| Crystal | Space group | Method | Real relative permittivity (n² − k²) at 633 nm | Imaginary part of the dielectric constant at a wavelength of 633 nm |
|---|---|---|---|---|
| tetragonal Sr$_2$Mg$_4$Sn$_3$Bi | P$\bar{4}$m2, tetragonal | DFT (r2SCAN) | 16 | 16 |